First-principles data

Hf4IrAu in #123 by HSEsol → volume 19 Å³ per atom
CoPd3Si8 in #65 by PET-OMat-S (machine-learned potential) → volume 15 Å³ per atom
TaNbRu4Cu2 in #139 by SevenNet-0 (machine-learned potential) → volume 15 Å³ per atom
NbCrC2 in #123 by HISS → volume 10 Å³ per atom